Task: estimate the SevenNet-0 (machine-learned potential) result for Ba₂IrO₄ (space group P2/m).
Answer: compression modulus 68 GPa

Task: estimate the PET-OMat-S (machine-learned potential) result for Pt₄Al (space group I4/m).
Answer: compression modulus 218 GPa

Q: What does r²SCAN give for La₂AgSi (space group Fm3̄m)?
A: The compression modulus is 61 GPa.

Q: What does GGA-PBEsol give for BeHgZn₂S₄ (space group R3m)?
A: The compression modulus is 75 GPa.

Task: estimate the r²SCAN result for Ir₂Ni (space group Cmcm).
Answer: compression modulus 325 GPa

Q: What does GGA-PBEsol give for HfZr₃Sb₂As₂ (space group P3m1)?
A: The compression modulus is 118 GPa.

Task: estimate the MACE-MPA-0 (machine-learned potential) result for Hf2Ta2C3 (space group C2/m).
Answer: compression modulus 243 GPa

Task: estimate the PET-MAD-S 1.6 (machine-learned potential) result for Nb₂Zr₂CN₃ (space group R3̄m).
Answer: compression modulus 246 GPa

Q: What does PET-OMat-S (machine-learned potential) give for NbTi3P2 (space group I4mm)?
A: The compression modulus is 161 GPa.

Q: What does GGA-PBEsol give for Ti₂Au₂C (space group R3̄m)?
A: The compression modulus is 169 GPa.

Q: What does EAM (force field) give for WNi₃ (space group Pm3̄n)?
A: The compression modulus is 187 GPa.

Task: estimate the GGA-PBEsol result for Sc₂Fe₂Al (space group Immm).
Answer: compression modulus 117 GPa

Q: What does PET-OMat-S (machine-learned potential) give for TiFeGa (space group I4mm)?
A: The compression modulus is 127 GPa.

Task: estimate the PET-OMat-S (machine-learned potential) result for NbRhNi2 (space group P4/mmm).
Answer: compression modulus 219 GPa

Task: estimate the HSE06 result for IrCu (space group Pm3̄m).
Answer: compression modulus 246 GPa

Task: estimate the GGA-PBEsol result for CrMn₂AlB₄ (space group Pmmm).
Answer: compression modulus 234 GPa

Task: estimate the PET-OMAD-S (machine-learned potential) result for ZrPd₃Te₂Se₆ (space group P1).
Answer: compression modulus 49 GPa

Q: What does GGA-PBEsol give for Cr₄Co₂CAs (space group P3̄m1) (in the Cr₄Zn₂CAs lattice)?
A: The compression modulus is 128 GPa.

Task: estimate the r²SCAN result for BeCdHgS₃ (space group P3m1).
Answer: compression modulus 65 GPa

Q: What does HSE06 give for Ti₆RuRh (space group I4/mmm)?
A: The compression modulus is 160 GPa.

Q: What does SevenNet-l3i5 (machine-learned potential) give for Hf₅Se₄ (space group I4/m)?
A: The compression modulus is 81 GPa.

Q: What does SevenNet-l3i5 (machine-learned potential) give for Ta2Au2C (space group R-3m)?
A: The compression modulus is 198 GPa.

Task: estimate the MACE-MPA-0 (machine-learned potential) result for BaAu₂Si (space group P6₃/mmc) (in the BaNi₂Si lattice).
Answer: compression modulus 168 GPa

Task: estimate the PET-OMAD-S (machine-learned potential) result for Be₂Si₂P₃As (space group C2).
Answer: compression modulus 89 GPa

Q: What does r²SCAN give for NiCu2Sn4 (space group C2/m)?
A: The compression modulus is 90 GPa.

Q: What does MACE-MPA-0 (machine-learned potential) give for Au2AgSn (space group P4/mmm)?
A: The compression modulus is 83 GPa.

Q: What does PET-OMat-S (machine-learned potential) give for PtGe₃SSe₃ (space group Cm)?
A: The compression modulus is 14 GPa.

Task: estimate the MACE-MPA-0 (machine-learned potential) result for TiW₂Al₅ (space group P4/mmm).
Answer: compression modulus 164 GPa

Q: What does PET-OMAD-S (machine-learned potential) give for Sr2Ir (space group C2/m)?
A: The compression modulus is 31 GPa.

Q: What does GGA-PBEsol give for Sc₄SnSe₃ (space group Cmmm)?
A: The compression modulus is 82 GPa.

Task: estimate the r²SCAN result for BaMgAu (space group P4/nmm).
Answer: compression modulus 17 GPa

Q: What does r²SCAN give for Ru2NiSnSi2 (space group P4/mmm) (on the lattice of Ru2NiGeSi2) (remark: doubtful: a control may not isolate what it is meant to, or may not be quite as described)?
A: The compression modulus is 308 GPa.